{"compound": "gaseous PhNHMe", "system": "name: N-methylaniline", "method": "r2SCAN-D4//ωB97X-D3(BJ)", "remark": "this method's mean absolute error is over its lab check's limit", "ionization energy without geometry relaxation [eV]": 7.40}
{"compound": "gaseous CrOCl3", "system": "name: trichlorooxochromium", "method": "ωB97M-V//ωB97X-D3(BJ)", "remark": "not checked against measurements; unsure, as CCSD(T) disagrees; the double hybrid and the other functionals disagree", "ionization energy without geometry relaxation [eV]": 10.63, "adiabatic IE [eV]": 10.34, "VDE (anion) [eV]": 5.06}
{"compound": "gaseous TaCl3(OEt)", "system": "name: trichloro(ethoxo)tantalum", "method": "ωB97M-V//ωB97X-D3(BJ)", "remark": "not checked against measurements", "ionization energy without geometry relaxation [eV]": 7.27, "adiabatic IE [eV]": 6.42, "EA_v [eV]": 0.83}
{"compound": "gaseous AlMe(Me-amd)", "system": "name: (N,N'-dimethylacetamidinato)(methyl)aluminium", "method": "ωB97M-V//ωB97X-D3(BJ)", "remark": "not checked against measurements", "ionization energy without geometry relaxation [eV]": 5.80, "adiabatic IE [eV]": 4.74, "EA_v [eV]": 0.04, "adiabatic electron affinity (AEA) [eV]": 0.44, "VDE (anion) [eV]": 0.77}